Calculated properties

According to HSE06-D3(BJ) on r²SCAN+rVV10 geometries, a bilayer of α-In2Se3-type Al2Se3 (fourfold side down) in AbBcA AbBcA stacking (stacking sequence read from the bottom up, capital letters denote anions) (remark: not checked against measurements; sensitive to the layer spacing, which this method didn't relax) has a relative stacking energy, referenced to AbBcA BcCaB of 108.27 meV per unit cell.